Simulation summary

We ran DFT-HSE06 on Be at the B position next to Be at the B position in h-boron nitride (at the measured lattice, charge +1, spin 3/2, about C1 symmetry, nucleus: B with 3 N at 1.42 to 1.45 Å, 3.12 Å from the atom with the most spin) (remark: in a test radical the isotropic part was over 25% off the all-electron value) and found that its isotropic component of the boron-11 hyperfine interaction is -8.73 MHz and its b(¹¹B) (A∥ = a + 2b) is -1.51 MHz.